First-principles data

LAK on r²SCAN geometries gives an In atom (with a share of the trapped electrons; neighbours O at 2.08, 2.11, 2.21 and 2.27 Å; nearest metal In at 3.03 Å; 2.26 Å from the defect) at an O vacancy holding one H (charge -1; as H on metal; the missing O was bonded to 2 In and 1 Ga; nearest metals In at 1.9 Å, Ga at 2.1 Å, In at 2.3 Å, Zn at 2.7 Å and Zn at 3.2 Å) in amorphous In-Ga-Zn oxide (In:Ga:Zn = 2:1:1) (remark: such values missed their lab check, which had only other elements; a learned potential made the glass; it may ionize in a larger cell; metals trap two of the electrons, and in HSE06 such forms are almost never as stable as charge +1) a ¹¹⁵In NMR quadrupolar coupling parameter C_Q of 207 MHz and a η$_Q$ of 0.07. LAK on r²SCAN geometries predicts that an In atom (bonded to 5 O; 3.63 Å from the defect) at interstitial H (charge +1; as a hydroxyl; nearest metals Ga at 2.4 Å, In at 2.7 Å, Ga at 2.8 Å, Ga at 3.0 Å and In at 3.2 Å) in amorphous In-Ga oxide (In:Ga = 2:1) (remark: such values missed their lab check, which had only other elements; a learned potential made the glass) has a ¹¹⁵In NMR quadrupolar coupling parameter C_Q of 255 MHz. r²SCAN gives an In atom (bonded to 6 O; 3.70 Å from the defect) at an O vacancy (charge +2; the missing O was bonded to 3 In and 1 Ga; nearest metals In at 2.2 Å, In at 2.3 Å, Ga at 2.3 Å, In at 2.7 Å and In at 3.4 Å) in InGaZnO$_4$ quenched into the amorphous state at 270 K ps⁻¹ (remark: such values missed their lab check, which had only other elements; a learned potential made the glass; the structure isn't a minimum in HSE06; the sign means little, as η is near 1) a ¹¹⁵In NMR quadrupolar coupling parameter C_Q of 282 MHz and a η$_Q$ of 0.98. r²SCAN with semicore states predicts that an In atom (bonded to 6 O at 2.06 to 2.31 Å) in amorphous In-Ga-Zn-O (In:Ga:Zn = 2:3:1) (quenched structure 2, no defects) (remark: such values missed their lab check, which had only other elements; a learned potential made the glass; the sign means little, as η is near 1) has a ¹¹⁵In NMR quadrupolar coupling parameter C_Q of -216 MHz. LAK on r²SCAN geometries predicts that an In atom (bonded to 6 O at 2.06 to 2.58 Å) in amorphous oxide of In and Zn in the atomic ratio 5:1 (quenched structure 1, no defects) (remark: such values missed their lab check, which had only other elements; a learned potential made the glass) has a ¹¹⁵In NMR quadrupolar coupling parameter C_Q of -304 MHz. HSE06 on r²SCAN geometries predicts that an In atom (bonded to 6 O; 2.96 Å from the defect) at interstitial H (charge +1; as a hydroxyl; nearest metals Ga at 2.3 Å, In at 2.6 Å, In at 2.8 Å, In at 3.0 Å and In at 3.0 Å) in amorphous oxide of In and Ga in the atomic ratio 3:1 (remark: such values missed their lab check, which had only other elements; a learned potential made the glass) has a ¹¹⁵In NMR quadrupolar coupling parameter C_Q of 271 MHz. HSE06 on r²SCAN geometries gives an In atom (bonded to 6 O; 2.67 Å from the defect) at interstitial H (charge +1; as a hydroxyl; nearest metals In at 2.5 Å, In at 2.6 Å, In at 2.7 Å, In at 2.8 Å and In at 3.0 Å) in amorphous In$_2$O$_3$ (a-In$_2$O$_3$) (remark: such values missed their lab check, which had only other elements; a learned potential made the glass; the sign means little, as η is near 1) a ¹¹⁵In NMR quadrupolar coupling parameter C_Q of -167 MHz. LAK on r²SCAN geometries gives an In atom (neighbours O at 2.06, 2.07, 2.10 and 2.15 Å; H at 1.87 Å; nearest metal In at 3.32 Å; 1.87 Å from the defect) at an O vacancy holding one H (charge -1; as H on metal; the missing O was bonded to 3 In and 1 Ga; nearest metals Ga at 1.6 Å, In at 1.7 Å, In at 2.3 Å, In at 2.5 Å and Ga at 3.7 Å) in amorphous In-Ga-Zn-O (In:Ga:Zn = 3:2:1) (remark: such values missed their lab check, which had only other elements; a learned potential made the glass; it may ionize in a larger cell; metals trap two of the electrons, and in HSE06 such forms are almost never as stable as charge +1) a ¹¹⁵In NMR quadrupolar coupling parameter C_Q of 111 MHz and a η$_Q$ of 0.73.